{"compound": "uncovered (111) face of copper", "system": "band of the antisymmetric C-H stretch of CH2 bonded to C and S (mixed with the antisymmetric C-H stretch of CH3 bonded to C; one mode per cell) at the reacting site after the step EtSH → SEt* + H* (EtSH dissociates at a bond to H), 0.9 nm² cell", "method": "rev-vdW-DF2", "remark": "not checked against measurements; the product may have lower forms", "infrared intensity I⊥ (per cell, field perpendicular to the surface plane) [km/mol]": 11}
{"compound": "amorphous TiSi2O6", "system": "one Ne atom, at one cell's bottleneck, in a ring of 2 Ti, 4 Si and 6 O atoms, centred 1.91 Å from the nearest atom of the undisturbed glass, closest contact Ne to O 2.45 Å", "method": "r2SCAN+rVV10", "remark": "a learned potential made the glass", "length of the diffusive jump over the energy barrier [Å]": 3.7, "max. net displacement of a matrix atom in the diffusion jump [Å]": 0.2, "single-jump Ea from the less stable side (coarser settings) [eV]": 0.30, "Em of that single hop from its lower-energy site (coarser settings) [eV]": 0.32}
{"compound": "rutile titania", "system": "nickel replacing titanium, charge +2, spin 1, about Cs symmetry, nucleus: Ni with 6 O at 1.85 to 1.87 Å, part of the defect, 1.86 Å from the atom with the most spin", "method": "DFT-HSE06", "remark": "transition-metal guests' couplings missed their lab check; a lower, rearranged state exists; the ground state is unsure; much of the isotropic part may be the PAW potential's error; the orbital term is left out, and may be large", "⁶¹Ni principal hyperfine coupling constant of smallest magnitude [MHz]": 15.9, "⁶¹Ni principal hyperfine coupling constant of intermediate magnitude [MHz]": 18.4, "principal component of A(⁶¹Ni) with the largest absolute value [MHz]": 19.6, "⁶¹Ni core-polarisation contact hyperfine term [MHz]": -2.06}
{"compound": "gas-phase ligand exchange AlH(CH3)2 + Si(CH3)3(N(CH3)2) → AlH(N(CH3)2)(CH3) + Si(CH3)4", "method": "transition-state theory with Eckart tunneling on PW6B95-D3(BJ)//ωB97X-D3(BJ)", "remark": "not checked against measurements", "log10 rate constant (cm3 molecule-1 s-1, 100 °C, high-P limit)": -25.4, "log10 rate constant (cm3 molecule-1 s-1, 200 °C, high-P limit)": -23.7, "log10 rate constant (cm3 molecule-1 s-1, 300 °C, high-P limit)": -22.5, "log10 rate constant (cm3 molecule-1 s-1, 400 °C, high-P limit)": -21.7}
{"compound": "Ti diffusion along the Σ5 twist grain boundary on the (001) plane of fcc Ir", "method": "DFT-PBEsol", "remark": "the same calculation in r2SCAN missed its lab check", "ΔE_seg (reference: most stable solute site in bulk Ir, negative = segregation favored) [eV]": -0.18}
{"compound": "indium zinc oxide (amorphous, 1 In per 1 Zn)", "system": "O atom (bonded to 1 In and 3 Zn at 1.92 to 2.27 Å), defect-free, quenched sample 6", "method": "DFT-r2SCAN", "remark": "such values missed their lab check; a learned potential made the glass", "¹⁷O quadrupolar coupling constant C_Q [MHz]": -3.02, "quadrupole asymmetry parameter η": 0.56}
{"compound": "amorphous In2O3", "system": "O atom (bonded to 3 In; to 4 In without the defect; 1.66 Å from the defect) at an O vacancy (charge +2; the missing O was bonded to 3 In; nearest metals In at 2.3 Å, In at 2.4 Å, In at 3.3 Å, In at 3.4 Å and In at 4.0 Å)", "method": "HSE06 on r2SCAN geometries", "remark": "such values missed their lab check; a learned potential made the glass; includes a lasting rearrangement of the glass", "¹⁷O quadrupolar coupling constant C_Q [MHz]": 5.40}
{"compound": "a-In–Ga–Zn–O with cation ratio In:Ga:Zn = 10:1:1", "system": "In atom (bonded to 6 O; 3.72 Å from the defect) at an O vacancy with one H 2.6 Å away (charge -1; as H on metal; the missing O was bonded to 3 In; the metals nearest to the vacant site are In at 1.9 Å, In at 2.2 Å, In at 2.3 Å, In at 2.9 Å and Zn at 3.2 Å)", "method": "LAK on r2SCAN geometries", "remark": "such values missed their lab check, which had only other elements; a learned potential made the glass; it may ionize in a larger cell; metals trap two of the electrons, and in HSE06 such forms are almost never as stable as charge +1", "quadrupole coupling constant C_Q of ¹¹⁵In [MHz]": 241}
{"compound": "alpha-gallium(III) nitride", "system": "germanium–lithium defect pair (Ge_Ga–Li_Ga), charge +1, spin 1, about C1 symmetry, nucleus: Ga with 4 N at 1.92 to 1.96 Å, 1.94 Å from the atom with the most spin", "method": "PBEsol on HSE06 geometries", "remark": "the isotropic part lacks core polarization", "isotropic hf interaction constant a of ⁶⁹Ga [MHz]": -36.0, "Ga-69 dipolar hyperfine constant A_dip (A∥ = A_iso + 2A_dip) [MHz]": 0.76}
{"compound": "(001)-oriented polar orthorhombic ZrO2 (space group Pca2_1) between short-circuited (0001)-oriented zirconium electrodes", "system": "8 cation planes thick, hcp Zr strained to fit the film, abrupt single-domain model, polarization counted from cubic fluorite", "method": "HSE06 band edges on the r2SCAN+rVV10 line-up", "remark": "this method missed its lab check; the electrode is strained by up to 6.2%; an electrode reconstructed", "Schottky barrier for electrons ΦBn (P away from the contact) [eV]": 1.12, "n-type Schottky barrier with polarisation pointing towards the interface [eV]": 0.96}
{"compound": "V_O near the orthorhombic Hf0.5Zr0.5O2(100)/amorphous Al2O3 interface", "system": "0.7 Å into the amorphous Al2O3 from interface 1, at a site bonded to 2 Al + 1 Hf", "method": "DFT-HSE06", "remark": "one site in one model; the glass itself may hold the carrier; this method missed its lab check", "Franck–Condon level for the 0 → +1 charge change, measured up from the VBM of orthorhombic Hf0.5Zr0.5O2 [eV]": 3.44, "reorganisation energy released in charge state +1 after vertical charge transition from 0 [eV]": 1.32, "ΔQ = (Σ mi ΔR_i²)^½ between charge states +1 and 0 [amu^½ Å]": 3.3}
{"compound": "splitting of surface-bound SiH2CH3 into surface-bound SiHCH3 and one hydrogen adatom on the nickel/silicon-terminated (010) face of NiSi (b the shortest axis, c the longest)", "method": "rev-vdW-DF2", "remark": "not checked against measurements; a bond is so stretched that an adsorbate may be little more than its pieces", "reaction energy at infinite separation of the adsorbed species [eV]": -0.56}
{"compound": "bare w-ZnO(10-10)", "system": "O atom (bonded to C, and to Zn of the surface) of intact adsorbed HCOOH, coverage 0.75 per nm²", "method": "HSE06 ΔSCF on r2SCAN+rVV10 geometries", "remark": "at best metastable, as a reacted form is lower", "O 1s core-level binding energy (CLBE, from the surface's pre-adsorption vacuum level, aligned to one measured peak) [eV]": 536.00, "O 1s CLS relative to the substrate component [eV]": 0.62}
{"compound": "HfZrO4", "space_group": "Pc", "system": "C on O's site, on the O site with 2 Hf + 2 Zr neighbours at a mean 2.19 Å, net spin 0 μB at charge +4 and 1 μB at charge +3, in a metastable form at charge +4", "method": "DFT-HSE06", "remark": "it has rearranged away from the named sites; the host also self-traps holes; such barriers missed their lab check, and real ones can be far lower", "hole capture barrier Eb (classical, CCD, initial charge state q = +3) [eV]": 0.23, "Eb (Marcus), hole capture, q = +3 [eV]": 0.17}
{"compound": "amorphous InGaZnO4", "system": "In atom (bonded to 5 O; 3.78 Å from the defect) at an O vacancy with one H 2.6 Å away (charge -1; as H on metal; the missing O was bonded to 1 In, 1 Ga and 1 Zn; the metals nearest to the vacant site are In at 1.5 Å, Ga at 1.6 Å, Ga at 2.6 Å, Ga at 3.5 Å and Ga at 3.6 Å)", "method": "DFT-r2SCAN", "remark": "such values missed their lab check, which had only other elements; a learned potential made the glass; the structure isn't a minimum in HSE06; metals trap two of the electrons, and in HSE06 such forms are almost never as stable as charge +1", "quadrupole coupling constant C_Q of ¹¹⁵In [MHz]": 248, "quadrupole asymmetry parameter η": 0.68}
{"compound": "amorphous Ga2O3", "system": "O atom (bonded to 3 Ga; 3.84 Å from the defect) at interstitial H (charge +1; as a hydroxyl; nearest metals Ga at 2.4 Å, Ga at 2.4 Å, Ga at 2.8 Å, Ga at 3.0 Å and Ga at 3.3 Å)", "method": "LAK on r2SCAN geometries", "remark": "such values missed their lab check; a learned potential made the glass", "¹⁷O quadrupolar coupling constant C_Q [MHz]": 5.13}
{"compound": "pristine monoclinic HfO2(-111)", "system": "F atom (in F3S; bonded to S, and to Hf of the surface; F-S 1.86 Å, F-surface Hf 2.26 Å) of reacted SF4 (split into F3S (on Hf and O) and F (on Hf)), coverage 0.76 per nm²", "method": "HSE06 ΔSCF on r2SCAN+rVV10 geometries", "remark": "its lab check passed, but had no case like this; other products may be lower", "F 1s core-level binding energy (CLBE, from the surface's pre-adsorption vacuum level, aligned to one measured peak) [eV]": 690.61}
{"compound": "a-In–Ga–Zn–O with cation ratio In:Ga:Zn = 2:1:2", "system": "In atom (bonded to 5 O; 3.93 Å from the defect) at interstitial H (charge -1; as a hydroxyl; nearest metals Zn at 2.6 Å, In at 2.6 Å, In at 2.9 Å, In at 2.9 Å and In at 3.0 Å)", "method": "HSE06 on r2SCAN geometries", "remark": "such values missed their lab check, which had only other elements; a learned potential made the glass; it may ionize in a larger cell; metals trap two of the electrons, and in HSE06 such forms are almost never as stable as charge +1", "quadrupole coupling constant C_Q of ¹¹⁵In [MHz]": 206}
{"compound": "indium zinc oxide (amorphous, 1 In per 2 Zn)", "system": "O atom (bonded to 3 In and 1 Zn at 2.00 to 2.17 Å), defect-free, quenched sample 7", "method": "DFT-r2SCAN", "remark": "such values missed their lab check; a learned potential made the glass", "¹⁷O quadrupolar coupling constant C_Q [MHz]": 1.53, "quadrupole asymmetry parameter η": 0.60}
{"compound": "180°-twisted (antiparallel) MgI2 bilayer whose stacking slides from AbC AcB to AbC BaC", "system": "sites lettered from the bottom, anions in capitals", "method": "DFT (LDA)", "remark": "the same calculation in r2SCAN+rVV10 missed its lab check", "Frenkel–Kontorova width of a shear-type domain wall [nm]": 3.27}
{"compound": "TS of the protolysis MoO2Br2(g) + PH3(g) → MoO2(PH2)Br(g) + HBr(g)", "system": "singlet path", "method": "ωB97X-D3(BJ)", "bond-breaking Mo···Br distance [Å]": 2.75, "Mo-Br Mayer bond order (breaking bond)": 0.51, "bond-breaking H···P distance [Å]": 1.84, "H-P Mayer bond order (breaking bond)": 0.31, "length of the forming Mo–P bond [Å]": 2.53, "Mayer bond index for the forming Mo-P bond": 0.85}
{"compound": "otherwise clean InAs(110) surface", "system": "reaction SiH3* → SiH2* + H* (decomposition of an adsorbed fragment; the group's H moves to a surface In atom that is two bonds from its site, and its Si atom bonds to a surface As atom that is bonded to its site) at two bonded surface atoms (In-SiH3 and As-H), 1.57 nm² cell", "method": "r2SCAN+rVV10", "transition-state Bader charge of the reacting As atom [e]": -0.45, "transition-state Bader charge of the reacting Si atom [e]": 1.86, "transition-state Bader charge of the reacting H atom [e]": -0.53}
{"compound": "cubic dysprosium(III) oxide", "space_group": "Ia-3, cubic", "system": "gold replacing dysprosium, on the 24d site with 6 O neighbours at a mean 2.28 Å", "method": "DFT-HSE06", "remark": "spin-orbit coupling matters here, and is left out; less sure for a partly filled d or f shell; the carriers may be the host's own; a charge may not be stable; the host's gap may be too narrow", "E(2+/0) - E_VBM [eV]": 1.13, "E_CBM - E(2+/0) [eV]": 4.33}
{"compound": "interstitial molecular O2 in amorphous gallium zinc oxide (Ga:Zn = 5:1)", "system": "at a site beside a void where it rests at charge 0 as a triplet O2 molecule, with O bonded to no metal, and O bonded to no metal", "method": "DFT-r2SCAN", "remark": "a learned potential made the glass; not checked against measurements, and a related check on crystals missed; one site in one model", "effective correlation energy U [eV]": 0.62}